Simulation summary

1. Wulff shape of antipolar orthorhombic (Pbca) HfO2, long axis a, with water at a chemical potential of -1.5 eV from a free molecule's energy at 0 K, built from the faces (001), (010), (011), (100), (201), (210), (211): r2SCAN+rVV10 (remark: not checked against measurements) area share of the (211) faces 63 %, area share of the (100) faces 9 %, area share of the (001) faces 5 %, area share of the (010) faces 13 %, area share of the (011) faces 10 %, area share of the (201) faces 0.0 %